Simulation summary

compound  symmetry  system  method  remark  result  observed
TiIrP  Pnma  neutral Ti-on-Ir antisite, 24-atom cell, from the pure elements  N12  doubtful: it includes the strain energy of another functional's geometry  E$_{f}$ 0.28 eV  -
tetragonal CoTe  P4/nmm  2D sheet, 3-layer-thick film  rVV10  -  cleavage energy 0.65 J/m2  -
tetragonal AgTiZr  I4mm  (100)-oriented surface, 9.3 Å thick film  PET-OMat-S (machine-learned potential)  -  surface energy 1.65 J/m2  -
tetragonal ScY$_{2}$Zn  P4mm  (110)-oriented surface, 12.1 Å thick film  r2SCAN+SOC  -  average DOS within approximately ±0.2 eV of the Fermi level 1.393 states/eV per atom  -
InTa$_{3}$  -  slab model of the (110) surface, ≈7-Å-thick layer  DFT-r2SCAN  -  average DOS within approximately ±0.2 eV of the Fermi level 0.833 states/eV per atom  -
orthorhombic Ir$_{2}$PtRu$_{3}$Sn$_{3}$Ti$_{3}$  Imm2  -  MACE-MPA-0 (machine-learned potential)  -  formation enthalpy -0.56 eV/atom  -
Fe2PtNi  R-3m  (10-10) surface, 6.8 Å film  DFT-HSE06  -  magnetic moment 1.90 μB/atom  -
monoclinic ordered Si$_{0.25}$Ge$_{0.75}$S  C2  -  HSE06+D3  -  mean interatomic distance between silicon and its 4 nearest neighbouring atoms 2.277 angstrom; mean interatomic distance between germanium and its 4 nearest neighbouring atoms 2.345 angstrom  -
hexagonal FrLuS$_{2}$  P6$_{3}$/mmc  (11$\bar{2}$0)-oriented surface, 7.9 Å thick film  DFT-r2SCAN  -  electron affinity 1.46 eV  -
Sc2PSb  C2/m  -  DFT-r2SCAN  -  volume per atom 21.9 Å³ per atom  -
orthorhombic Ga$_{2}$O$_{4}$Sr  Ama2  neutral V$_\text{O}$ (site 1 of 3), cell size N$_{atoms}$ = 42  DFT-HSE06  -  calculated width of the largest electronic gap close to E$_{F}$ 3.563 eV; calculated highest occupied to lowest unoccupied eigenvalue gap 3.563 eV  undoped Ga2O4Sr (phase not stated): optical gap = 4.7 eV (optical absorption)
rhombohedral Co$_{4}$Pd  R$\bar{3}$m  -  HSEsol  -  calculated bandgap energy 0.00 eV  -
monoclinic Hf$_{2}$Se$_{5}$SnTe  Cm  2D sheet, 2-layer-thick film  MS-PBEl  doubtful  ionisation energy 5.38 eV  -
hexagonal Fe$_{6}$SiSn$_{2}$  P$\bar{6}$2m  -  SCAN  -  volume per atom 13.8 Å³ per atom  -
GaAlNAs  Pmn21  -  OFR2  doubtful: it includes the strain energy of another functional's geometry  formation enthalpy -0.62 eV/atom  -
tetragonal BiInMgSn  P4mm  -  DFT-HSE06  -  average DOS within approximately ±0.2 eV of the Fermi level 0.407 states/eV per atom  -
monoclinic GeO$_{6}$Ti$_{2}$  C2/c  -  DFT (LDA)  -  calculated minimum direct band gap 3.660 eV  -
rhombohedral Cl$_{6}$CsI  R$\bar{3}$m  (11$\bar{2}$0)-oriented surface, 10.0 Å thick film  DFT-r2SCAN  -  electron affinity 5.04 eV  -
NbIr  P4/mmm  Sc substituting for Ir, 1 in 16  DFT-PBEsol  -  energy of substitution 1.37 eV  -
BaMgBiF  P4/nmm  -  DFT-PBEsol  -  formation enthalpy -1.90 eV/atom  -
monazite-type BiO$_{4}$P  -  Si$_\text{P}$, 1 in every 4 substituted  PBEsol+U  doubtful: the moment doesn't fit the electron count, so bands are partly filled on this k-mesh  cell spin magnetic moment 0.853 Bohr magnetons; largest single-site spin moment (m$_{max}$) 0.160 Bohr magnetons  -
CTa2  -  (11-20) film, about 8 Å thick, with Cr for the outermost Ta  DFT-r2SCAN  -  calculated bandgap energy 0.00 eV  -
tetragonal Br$_{5}$Cs$_{2}$FRe  I4mm  (100)-oriented surface, 7.5 Å thick film  r2SCAN+D3(BJ)  not the ground state  surface energy 0.17 J/m2  -
tetragonal Au$_{4}$Cu$_{4}$Ge  I4/mmm  Cd$_\text{Au}$, 1 in every 12 substituted  DFT-r2SCAN  -  a-axis length 8.622 angstrom; unit-cell parameter c 3.644 angstrom; ⟨d$_{NN}$⟩ (dopant site, 12-fold coordination) 2.864 angstrom; lattice volume change on a per-atom basis 0.506 %  -
Sc2HfN3  P-3m1  P substituting for N (next to 3 Hf and 3 Sc), 1 in 12  DFT (LDA)  doubtful: it includes the strain energy of another functional's geometry  energy of substitution 4.19 eV  -
monoclinic MoS$_{2}$TaTe$_{2}$  Pm  -  DFT-r2SCAN  -  average DOS within approximately ±0.4 eV of the Fermi level 0.540 states/eV per atom  -
CrNi5  P4/mmm  (101) surface, 9.5 Å film  DFT-PBEsol  -  work function Φ 4.72 eV  -
orthorhombic CrO$_{4}$Pd  Cmmm  (100)-oriented surface, 9.4 Å thick film  DFT-r2SCAN  -  magnetic moment 0.22 μB/atom  -
orthorhombic CsRbTe$_{3}$  Cmc2$_{1}$  (110)-oriented surface, 20.5 Å thick film  DFT (LDA)  doubtful: it includes the strain energy of another functional's geometry  surface energy 0.22 J/m2  -
orthorhombic Ag$_{2}$CoSc$_{6}$  Amm2  -  r2SCAN+rVV10  -  average DOS within approximately ±0.4 eV of the Fermi level 1.321 states/eV per atom  -
monoclinic CoNi  C2/m  (001)-oriented surface, 7.5 Å thick film  MACE-MPA-0 (machine-learned potential)  -  surface energy 2.36 J/m2  -
monoclinic CuIr  C2/m  (100)-oriented surface, 17.1 Å thick film  DFT-HSE06  doubtful: it includes the strain energy of another functional's geometry  surface energy 1.85 J/m2  -